Simulation summary

| Crystal | Case | Method | Remark | Q_Bader of Br (ground state) [e] | Br Bader charge (core-hole state, incl. hole charge) [e] | ΔN_Bader of the adsorbate (core-hole state minus ground state, overestimates charge transfer) | Initial-state Br 3d5/2 CLS range over like atoms (max − min) [eV] |
|---|---|---|---|---|---|---|---|
| hydroxylated alpha-phase Al2O3 (0001) with 15.3 × 10¹⁴ bridging OH groups per cm² | Br atom (in Br3Hf; bonded to Hf; accepting an H bond from O; Br-Hf 2.56 Å; one of 2 alike) of the adsorbed product of the step O-H* + HfBr4 → O-HfBr3* + HBr, areal coverage of 0.73 per square nanometer | r2SCAN on r2SCAN+rVV10 geometries | the product may have lower forms | -0.64 | 0.09 | 0.18 | 0.14 |